Q: What does r2SCAN+rVV10 give for a surface Rh atom (bonded to 9 Rh, and to N of the adsorbate; 0.1 Å above the adsorbate-free surface's top heavy atom; one of 3 alike) beside the adsorbed product of the step N2H4 → NHNH2* + H* (N2H4 dissociates at a bond to H) on clean Rh(111) surface (adsorbed at an areal density of 1.01/nm²) (remark: the product may have lower forms)?
A: The Rh-Rh bond length (min) is 2.64 Å, the Rh-Rh bond length (max) is 2.74 Å and the Rh(surface)-N(adsorbate) bond distance is 2.07 Å.